Simulation summary

With DFT (r2SCAN), we obtain for a neutral Ta-on-Ru antisite (8-fold site) in Ti3TaRu4 (space group P4/mmm) (32-atom cell) a density of electronic states g(E) within roughly 0.4 eV on either side of the Fermi level of 0.401 states/eV per atom.
With DFT (r2SCAN), we obtain for a neutral Se vacancy (VSe) (site 3 of 3) in rhombohedral Zn2Cd5S4Se3 (space group R3m) (supercell size: 42 atoms) a computed largest energy gap near the Fermi level of 1.155 eV and a computed energy separation between the highest filled and lowest empty states of 1.155 eV.
With optB88-vdW, we obtain for the (100) surface plane of monoclinic HgGeSe (space group P2_1/m) (thickness t = 15.7 Å) (remark: doubtful: it includes the strain energy of another functional's geometry) a surface energy γ of 0.21 J/m^2.
Calculations on neutral Ta on the vanadium site (Ta_V) in rhombohedral NiV3Ta2 (space group R-3m) (supercell size: 24 atoms) with DFT (r2SCAN) yield a density of electronic states g(E) within roughly 0.4 eV on either side of the Fermi level of 1.034 states/eV per atom.